## LuAl2CNO (space group R-3m)
MACE-MPA-0+D3(BJ) (machine-learned potential) results
elastic constant C44: 121.7 GPa
Poisson's ratio (Hill average): 0.237
longitudinal speed of sound in a polycrystal: 7.372 km/s
transverse speed of sound in a polycrystal: 4.330 km/s
elastic Debye temperature: 630.5 K